Calculated properties

the gas-phase reaction TaCp(CO)4 → Ta(CO)4 + Cp was studied in a collision-limit estimate on CCSD(T)//PBE0-D3(BJ) with Lindemann falloff (remark: not checked against measurements), where its log10 of an upper bound on the rate constant in s⁻¹ (300 °C, in 100 Pa of N2) equals -27.3.